Calculated properties

[r2SCAN meta-GGA] Al4GeO8 (C2/m, #12): bulk modulus B_0 = 193 GPa